r²SCAN run on Au1 Ba1 Ge1 Zn2 (space group I4mm, No. 107) finished: rigidity modulus = 30.7 GPa, Young's modulus = 79.4 GPa, Poisson coefficient = 0.29, ρ_calc = 8.10 g cm⁻³, bulk modulus −V(∂P/∂V) = 64.1 GPa, elastic anisotropy (universal index) = 0.62
r2SCAN+rVV10 run on Fr2TlScCl6 (space group Fm-3m) finished: energy separation between the two highest valence bands = 0.95 eV
r²SCAN run on Pd1 Rh4 Ru1 (space group P4/mmm, No. 123) finished: Ru 4d projected DOS at the Fermi level (states/eV per Ru atom) = 1.00, Rh 4d projected DOS at the Fermi level (states/eV per Rh atom) = 1.40, Pd 4d projected DOS at the Fermi level (states/eV per Pd atom) = 1.07
r2SCAN+rVV10 run on Cl1 Se4 Tc3 (space group P1̄, No. 2) finished: mean Bader charge on technetium atoms = 0.71 e, mean Bader charge on selenium atoms = -0.40 e, mean Bader charge on chlorine atoms = -0.54 e
r²SCAN run on Br1 Pa1 S1 Se1 (space group P3m1, No. 156) finished: electronic band gap at the r2SCAN level without SOC = 1.44 eV
r²SCAN run on Cu1 Ru5 V4 (space group P4/mmm, No. 123) finished: avg. Bader vol. (V) = 9.1 Å^3, avg. Bader vol. (Ru) = 17.0 Å^3, avg. Bader vol. (Cu) = 11.0 Å^3
r²SCAN run on Cu6 In1 Sc12 (space group Im3̄, No. 204) finished: mean Bader charge on scandium atoms = 1.25 e, mean Bader charge on copper atoms = -1.88 e, mean Bader charge on indium atoms = -2.77 e
r²SCAN run on Co1 I1 O6 Rh1 (space group P3̄1c, No. 163) finished: principal EFG component V_zz at the Co site = 8.97 ×10²¹ V/m², cobalt electric field gradient (EFG) asymmetry parameter = 0.00, absolute value of eQV_zz/h at the cobalt nucleus = 91.1 MHz, frequency of the uppermost Co NQR line = 19.5 MHz, principal EFG component V_zz at the Rh site = -2.43 ×10²¹ V/m², rhodium electric field gradient (EFG) asymmetry parameter = 0.00
r2SCAN+U run on B2 O6 Sr2 V1 (space group R3̄m, No. 166) finished: θ_CW = -20 K
r²SCAN run on Ag4 Ir1 Y5 (space group P4/mmm, No. 123) (remark: metallic, and in good metals electrons carry most of the heat) finished: ratio of bulk to shear moduli (K/G) = 2.69, speed of sound (longitudinal) = 3.96 km/s, transverse elastic wave velocity v_t = 1.98 km/s, mean sound velocity v_m = 2.22 km/s, Debye temperature T_D = 232 K, theoretical minimum κ_L = 0.54 W m⁻¹ K⁻¹
r²SCAN run on In2 Rh3 Sc1 (space group Cmmm, No. 65) finished: Rh–In nearest-neighbor distance = 2.76 Å, Sc–Rh nearest-neighbor distance = 2.77 Å
r²SCAN run on Hf1 O5 Y2 (space group Pnma, No. 62) finished: band gap pressure coefficient = 14.9 meV/GPa, calculated dE_g/d ln V = -1.94 eV, calculated slope of the minimum direct gap vs. ln(V/V_0) = -2.35 eV, bulk modulus −V(∂P/∂V) = 130 GPa
r²SCAN run on Sr2PdZn7 (space group P-4m2) finished: bulk modulus B = 60 GPa
r2SCAN+rVV10 run on C₂₂H₂₀Mn₂N₄O₁₂P₂ (space group P1̄, No. 2) finished: effective mass of electrons at an angle of 20° to the normal of the (100) plane = 4.6 mₑ
r2SCAN+rVV10 run on Al1 Te1 (space group Fmm2, No. 42) finished: band gap pressure coefficient = -238 meV/GPa, calculated dE_g/d ln V = 4.89 eV, calculated slope of the minimum direct gap vs. ln(V/V_0) = 0.05 eV, bulk modulus −V(∂P/∂V) = 20.6 GPa
r2SCAN+rVV10 run on Co2 Ir1 Nb4 Se12 (space group C2/m, No. 12) finished: Co 3d projected DOS at the Fermi level (states/eV per Co atom) = 0.19, Ir 5d projected DOS at the Fermi level (states/eV per Ir atom) = 0.79, Nb 4d projected DOS at the Fermi level (states/eV per Nb atom) = 0.33, Se 4p projected DOS at the Fermi level (states/eV per Se atom) = 0.096
r²SCAN run on Lu5Rh3 (space group P63/mcm) finished: Lu–Rh nearest-neighbor distance = 2.82 Å
r²SCAN run on SrCdF4 (space group I41/a) finished: m_e* = 0.54 mₑ
r²SCAN run on Ni9RuAl2 (space group P4/mmm) finished: L* = 86, a* coordinate in CIELAB color space = 0.00, CIELAB b* = 4, chroma C* = 4
r²SCAN run on YTa2Al4 (space group I4/mmm) finished: principal EFG component V_zz at the Y site = 2.43 ×10²¹ V/m², yttrium electric field gradient (EFG) asymmetry parameter = 0.00, principal EFG component V_zz at the Ta site = -25.2 ×10²¹ V/m², tantalum electric field gradient (EFG) asymmetry parameter = 0.00, absolute value of eQV_zz/h at the tantalum nucleus = 1929 MHz, frequency of the uppermost Ta NQR line = 413 MHz
r²SCAN run on Hf1 In2 (space group Pnma, No. 62) finished: L* = 78, a* coordinate in CIELAB color space = 1, CIELAB b* = 0.00, chroma C* = 1
r2SCAN+rVV10 run on Li2 Np1 Rb2 Te4 (space group C2/m, No. 12) finished: Rb 4p orbital occupancy per atom = 6.0, occupied Rb 4p band centre relative to the VBM = -10.85 eV, Np 6d orbital occupancy per atom = 2.3, Np 5f orbital occupancy per atom = 4.0, occupied Np 5f band centre relative to the VBM = -0.81 eV, Te 5s orbital occupancy per atom = 1.7
r2SCAN+U run on Cl9 Cu1 Mn2 Rb3 (space group C2/m, No. 12) finished: convex hull distance ΔE_hull = 6 meV/atom, ρ_calc = 3.31 g cm⁻³
r2SCAN+U run on As1 Cu2 Fe1 O6 (space group P1, No. 1) finished: ΔE_f = -1.2 eV atom⁻¹
r2SCAN with spin–orbit coupling run on SrI₂·6H₂O (space group P321, No. 150) finished: hole-band spin splitting = 5 meV, conduction band spin-splitting energy = 0.00 meV
r²SCAN run on Ba3 Eu2 N6 Si2 (space group C2/c, No. 15) finished: net spin moment = 1.1 Bohr magnetons per atom
r²SCAN run on AlCm3TiS7 (space group P63) finished: Al–S nearest-neighbor distance = 2.24 Å, Ti–S nearest-neighbor distance = 2.52 Å, nearest-neighbour distance d(Cm–S) = 2.81 Å
r2SCAN+rVV10 run on RbLiI2Br6 (space group P1) finished: density of states at the Fermi energy = 0.10 per eV per atom
r²SCAN run on Fe1 Mo1 Ni2 (space group I4/mmm, No. 139) finished: logarithmic volume derivative of the magnetic moment = 1.99, bulk modulus −V(∂P/∂V) = 212 GPa
r²SCAN run on Cr1 Nb2 Si2 (space group P4/mbm, No. 127) finished: average volume per atom = 15 Å³/atom
r2SCAN+rVV10 run on Ba1 Mn1 Se3 (space group P6₃/mmc, No. 194) finished: absolute value of eQV_zz/h at the manganese nucleus = 6.73 MHz, frequency of the uppermost Mn NQR line = 2.01 MHz, principal EFG component V_zz at the Se site = -20.1 ×10²¹ V/m², selenium electric field gradient (EFG) asymmetry parameter = 0.41
r2SCAN+rVV10 run on Br4 H1 Pd1 (space group C2/c, No. 15) finished: intraband plasma frequency = 0.98 eV, rms Fermi velocity ⟨v_F²⟩^(1/2) = 1.93 ×10⁵ m/s, interconnect figure of merit ρλ = 104 ×10⁻¹⁶ Ω m², lowest plasma frequency ω_p = 0.82 eV, plasma frequency along the direction where it is highest = 1.18 eV, ρλ product along the best axis = 84.9 ×10⁻¹⁶ Ω m²